Simulation summary

Formula & Case & Theory & Remark & Result \\
\hline
vacant Ge site near the boundary between SiO$_2$ and a Ge(001) substrate & 2.0 Å into the Ge from interface 1, at a site bonded to 4 Ge & HSE06 & one site in one model; one charge is only metastable; not converged with the cell's size; this method missed its lab check & ε(-2/-3) − E$_{VBM}$, Ge 1.04 eV; thermodynamic transition level (-2/-3), energy below the conduction band minimum of Ge -0.38 eV; -2/-3 trap level above the valence band edge of amorphous SiO$_2$ 4.43 eV; thermodynamic transition level (-2/-3), energy below the conduction band minimum of amorphous SiO$_2$ 3.04 eV; ε(-3/-4) − E$_{VBM}$, Ge 1.16 eV; thermodynamic transition level (-3/-4), energy below the conduction band minimum of Ge -0.49 eV \\
regular Ge-Ge bond with 2 added F atoms near the nitrided GeO$_2$/Ge(001) interface & 1.1 Å into the Ge from interface 2 & HISS & one site in one model; a metastable level in HSE06; includes a wider rearrangement of the stack; the same calculation in HSE06 missed its lab check & ε(+2/+1) − E$_{VBM}$, Ge 0.62 eV \\